DFT results

compound; symmetry; method; result
orthorhombic BaTb2O4; Pnma; DFT (r2SCAN); "11 component of the elastic stiffness tensor in Voigt notation 185 GPa; 12 component of the elastic stiffness tensor in Voigt notation 73.4 GPa; 13 component of the elastic stiffness tensor in Voigt notation 77.2 GPa; 22 component of the elastic stiffness tensor in Voigt notation 262 GPa; 23 component of the elastic stiffness tensor in Voigt notation 89.4 GPa; 33 component of the elastic stiffness tensor in Voigt notation 204 GPa"
orthorhombic ZnCr2O(PO4)2; Pnma; r²SCAN+U; "44 component of the elastic stiffness tensor in Voigt notation 30.7 GPa; 55 component of the elastic stiffness tensor in Voigt notation 49.9 GPa; 66 component of the elastic stiffness tensor in Voigt notation 52.1 GPa"
orthorhombic Y2Ni3B6; Cmmm; DFT (r2SCAN); "11 component of the elastic stiffness tensor in Voigt notation 361 GPa; 12 component of the elastic stiffness tensor in Voigt notation 115 GPa; 13 component of the elastic stiffness tensor in Voigt notation 110 GPa; 22 component of the elastic stiffness tensor in Voigt notation 422 GPa; 23 component of the elastic stiffness tensor in Voigt notation 88.4 GPa; 33 component of the elastic stiffness tensor in Voigt notation 356 GPa"
CoAs2; P21/c; DFT (r2SCAN); 46 component of the elastic stiffness tensor in Voigt notation -29.7 GPa